Compound & Functional & Result \\
\hline
Rh$_{3}$Ir on Ir(111) & PBE & d-band centre -2.06 eV; lowest exchange energy with the second layer -0.03 eV; overpotential of oxygen reduction 1.41 V; overpotential of hydrogen evolution 0.47 V \\
pyrochlore Pt$_{2}$Y$_{2}$O$_{7}$ & r2SCAN meta-GGA & volume 12 Å³ per atom \\